LDA run on Mg1 Mo1 Zr2 [P4/mmm] finished: density of states within about 0.2 eV of the Fermi level = 0.942 states/eV per atom, mean Fermi velocity = 3.259 10⁵ m/s
PBEsol run on Ba4 Ca2 Sr3 (0 1 0) surface [C2/m], 6.7 Å film finished: density of states within about 0.2 eV of the Fermi level = 1.421 states/eV per atom
HSE12 run on Ir1 S4 Sn1 [C2/m], nanosheet, 1 layer finished: density of states within about 0.2 eV of the Fermi level = 0.599 states/eV per atom
r2SCAN run on Ti2 W1 (0 1 0) surface [P21/m], 6.7 Å film finished: density of states within about 0.2 eV of the Fermi level = 1.355 states/eV per atom
r²SCAN+rVV10 run on S1 Se3 Sn1 Ta1 [Pm], nanosheet, 1 layer finished: density of states within about 0.2 eV of the Fermi level = 0.394 states/eV per atom
N12 run on Hf4 Ru5 Y1 (1 0 1) surface [P4/mmm], 12.7 Å film finished: density of states within about 0.2 eV of the Fermi level = 0.367 states/eV per atom
HSE06 run on BaZn2Sb2, (100) film, about 13 Å thick (on the ordered crystal's own axes), with Cu for the outermost Zn (remark: doubtful) finished: density of states within about 0.2 eV of the Fermi level = 0.183 states/eV per atom
mBEEF run on Ti4RuAg [P4/mmm], (110) surface, 4.2 Å film finished: density of states within about 0.2 eV of the Fermi level = 1.367 states/eV per atom
optB88-vdW run on Ni4 Rh1 (1 0 1) surface [I4/m], 9.0 Å film finished: density of states within about 0.2 eV of the Fermi level = 1.677 states/eV per atom, spin polarisation near the Fermi level = -55.75 %, largest spin moment on one atom = 0.780 μB
r2SCAN run on HfZr4Zn [P4/mmm] finished: density of states within about 0.2 eV of the Fermi level = 1.235 states/eV per atom
r²SCAN+D3(BJ)-ATM+SOC run on Al1 C1 Ta2 [R3m] finished: density of states within about 0.2 eV of the Fermi level = 0.322 states/eV per atom, mean Fermi velocity = 5.513 10⁵ m/s
HISS run on Al5 Pt1 Rh4 (1 1 0) surface [P4/mmm], 4.2 Å film finished: density of states within about 0.2 eV of the Fermi level = 0.313 states/eV per atom
r²SCAN+SOC run on Ba2SrCa [R3m], (11-20) surface, 4.2 Å film (remark: doubtful: the cells may differ in a second way, such as a distortion that only some of them made, so their differences needn't come from the stated change) finished: density of states within about 0.2 eV of the Fermi level = 2.054 states/eV per atom
r²SCAN+SOC run on Ti2Mo3 [R-3m], (11-20) surface, 6.6 Å film finished: density of states within about 0.2 eV of the Fermi level = 1.079 states/eV per atom
LDA run on Hf1 In1 Ni1 Pt1 [F-43m] finished: density of states within about 0.2 eV of the Fermi level = 0.644 states/eV per atom, mean Fermi velocity = 4.440 10⁵ m/s
HSE06 run on Ge1 Mg2 Pt1 Sr1 (1 0 0) surface [I4mm], 6.6 Å film finished: density of states within about 0.2 eV of the Fermi level = 0.409 states/eV per atom
BEEF-vdW run on Co3 Ta1 (1 0 0) surface [I4/mmm], 7.2 Å film finished: density of states within about 0.2 eV of the Fermi level = 1.343 states/eV per atom, spin polarisation near the Fermi level = -48.17 %, largest spin moment on one atom = 1.658 μB
MVS run on Au6 Ga1 Mg5 (0 0 1) surface [Immm], 13.9 Å film finished: density of states within about 0.2 eV of the Fermi level = 0.253 states/eV per atom
r2SCAN run on L12 TiAl3 (1 1 1) surface [Pm-3m], 11.4 Å film finished: density of states within about 0.2 eV of the Fermi level = 0.342 states/eV per atom
r²SCAN+SOC run on C1 Hf2 Mg1 (11-20) surface [R-3m], 8.1 Å film finished: density of states within about 0.2 eV of the Fermi level = 0.750 states/eV per atom
r2SCAN run on Ag2 Pd5 Sc1 [I4/mmm] (remark: doubtful) finished: density of states within about 0.2 eV of the Fermi level = 0.467 states/eV per atom
LDA run on Sc2TiMnSi2 [P-4m2], (001) surface, 7.0 Å film finished: density of states within about 0.2 eV of the Fermi level = 0.853 states/eV per atom, spin polarisation near the Fermi level = 18.29 %, largest spin moment on one atom = 2.059 μB
BEEF-vdW run on Co3CuAl4 [P4/mmm], (110) surface, 8.0 Å film finished: density of states within about 0.2 eV of the Fermi level = 0.621 states/eV per atom
HSE06 run on HfNbTi2C4 [Cm], (010) surface, 6.3 Å film finished: density of states within about 0.2 eV of the Fermi level = 0.362 states/eV per atom